DFT results

1. monoclinic LaYO3 (lanthanum yttrium oxide) (P2_1/m, #11): r²SCAN average linear TEC at T = 100 K 4.6 ppm/K, average linear TEC at T = 200 K 7.4 ppm/K, average linear TEC at T = 300 K 8.6 ppm/K, average linear TEC at T = 400 K 9.2 ppm/K, average linear TEC at T = 500 K 9.5 ppm/K, average linear TEC at T = 700 K 9.8 ppm/K [measured: LaYO3 (Pnma): linear thermal expansion coefficient 11.4 10⁻⁶/K (doped with 10 mol% Sr, moist air, dilatometry)]
2. orthorhombic Ti5Si4 (Pnma, #62): r²SCAN average linear TEC at T = 1000 K 9.6 ppm/K, average linear TEC at T = 1300 K 9.8 ppm/K
3. Mn3Al9Si (P63/mmc): r²SCAN average linear TEC at T = 1000 K 13.3 ppm/K
4. NbP (I41md): r²SCAN average linear TEC at T = 100 K 2.1 ppm/K, average linear TEC at T = 200 K 4.6 ppm/K, average linear TEC at T = 300 K 5.5 ppm/K, average linear TEC at T = 400 K 5.9 ppm/K, average linear TEC at T = 500 K 6.1 ppm/K, average linear TEC at T = 700 K 6.3 ppm/K